Computed values

With MACE-MPA-0 (machine-learned potential), we obtain for Sb substituting for Co in L10 CoPt (P4/mmm) (1 in 16) a substitution energy of 0.35 eV.
With PBEsol, we obtain for Nb-site Cd (Cd_Nb) (site 1 of 3) in barium niobium oxide BaNb₇O₉ (P4/mmm, #123) (substitution level 1/14) a substitution energy of 2.89 eV.